First-principles data

With GGA-PBE, we obtain for Hg5S4Te [I-4m2] a formation enthalpy of -0.11 eV per atom.